Calculated properties

With r²SCAN, we obtain for ordered Mg<sub>0.5</sub>Hg<sub>0.5</sub>Te [Pmn2<sub>1</sub>, No. 31] (external pressure of 4 GPa) (remark: doubtful: two programs disagree under PBEsol; without LO-TO splitting) a highest optical phonon frequency at Γ of 293 cm⁻¹.